Q: What does B2GP-PLYP-D3(BJ)//ωB97X-D3(BJ) give for the gas-phase dissociative electron attachment e⁻ + GaMe3(AsH3) → GaMe2(AsH3)⁻ + CH3 (remark: not checked against measurements)?
A: The thermodynamic threshold energy at 0 K is 2.34 eV.

Task: estimate the ωB97M-V//ωB97X-D3(BJ) result for the gas-phase dissociative ionization e⁻ + AsH(NH2) → AsH⁺ + NH2 + 2 e⁻ (remark: not checked against measurements).
Answer: thermodynamic threshold energy at 0 K 12.20 eV